formula	symmetry	method	ΔE_f [eV/atom]
Mn₆NiPt	No. 123	r2SCAN	-0.30
Mg2ScPaS6	R3	r2SCAN	-1.79